compound, space group, method, formation energy from the elements [eV/atom]
BaZnS2, Cmc21, r2SCAN+rVV10, -1.70